Calculated properties

PBE predicts that Ag3AuCl4 (I4/mmm) has an a of 5.457 angstrom, a unit-cell parameter c of 11.97 angstrom, a calculated density of 6.170 g/cm3 and an average nearest-neighbor distance of 2.731 angstrom.
PBEsol predicts that Fe2PtNi5 (Pmmm) (biaxially strained by -2.4% in the (100) plane) has an a of 3.662 angstrom, a unit cell dimension b of 3.482 angstrom, a unit-cell parameter c of 6.921 angstrom, a calculated density of 11.29 g/cm3, an average nearest-neighbor distance of 2.429 angstrom and a d_min(Fe–first shell) of 2.390 angstrom.
PBE gives SnGeO4 (I-4m2) an a of 3.921 angstrom, a unit-cell parameter c of 9.817 angstrom, a calculated density of 5.619 g/cm3 and an average nearest-neighbor distance of 1.946 angstrom.
PBEsol predicts that CdZrO3 (R3c) (-3% uniaxial deformation along [1-100]) has an a of 5.439 angstrom, a unit-cell parameter c of 14.66 angstrom, a calculated density of 6.543 g/cm3, an average nearest-neighbor distance of 2.077 angstrom, a d_min(Cd–first shell) of 2.201 angstrom and a longest Cd bond length in the first coordination shell of 2.517 angstrom.
PBEsol predicts that tetragonal Ruddlesden-Popper Sr3Hf2O7 (+1% uniaxial deformation along [110]) has an a of 4.098 angstrom, a unit-cell parameter c of 20.75 angstrom, a calculated density of 6.975 g/cm3, an average nearest-neighbor distance of 2.178 angstrom, a d_min(Hf–first shell) of 2.050 angstrom and a longest Hf bond length in the first coordination shell of 2.068 angstrom.
When MoSi2 (P6222) is measured, a = 4.605, c = 6.56 Å (CrSi2 type, low-temperature phase) and the density is 6.29 g/cm³ (C40, hexagonal, X-ray). LDA predicts that beta-MoSi2 (P6222) has an a of 4.551 angstrom, a unit-cell parameter c of 6.531 angstrom, a calculated density of 6.470 g/cm3 and an average nearest-neighbor distance of 2.538 angstrom.
r2SCAN gives AgCu2In (F-43m) (under 6 GPa pressure) an a of 6.186 angstrom, a calculated density of 9.817 g/cm3, an average nearest-neighbor distance of 2.678 angstrom and a mean bond length between the In site and its 8 nearest neighbours of 2.678 angstrom.
PBE predicts that Ba2ZrTiO6 (Fm-3m) (under 2.5 GPa pressure) has an a of 8.199 angstrom, a calculated density of 6.142 g/cm3, an average nearest-neighbor distance of 2.185 angstrom, a d_min(Ti–first shell) of 1.992 angstrom, a longest Ti bond length in the first coordination shell of 1.992 angstrom and a relative volume change of -1.532 %.
r2SCAN predicts that AlB3N4 (P-4m2) has an a of 2.671 angstrom, a unit-cell parameter c of 7.766 angstrom, a calculated density of 3.461 g/cm3, an average nearest-neighbor distance of 1.626 angstrom, a d_min(Al–first shell) of 1.813 angstrom and a longest Al bond length in the first coordination shell of 1.813 angstrom.
PBE predicts that CrFeCoSi (F-43m) (remark: doubtful) has an a of 5.657 angstrom, a calculated density of 7.151 g/cm3, an average nearest-neighbor distance of 2.449 angstrom, a d_min(Si–first shell) of 2.449 angstrom and a longest Si bond length in the first coordination shell of 2.449 angstrom.
PBE gives GeSi4 (C2/m) (+1% uniaxial strain along [010]) an a of 12.92 angstrom, a unit cell dimension b of 3.947 angstrom, a unit-cell parameter c of 9.537 angstrom, a calculated density of 2.907 g/cm3, an average nearest-neighbor distance of 2.378 angstrom and a d_min(Si–first shell) of 2.367 angstrom.
PBEsol predicts that CoPdNi2 (Pmm2) (+1.2% biaxial strain in the (010) plane) has an a of 2.592 angstrom, a unit cell dimension b of 4.054 angstrom, a unit-cell parameter c of 4.482 angstrom, a calculated density of 9.970 g/cm3, an average nearest-neighbor distance of 2.484 angstrom and a d_min(Ni–first shell) of 2.462 angstrom.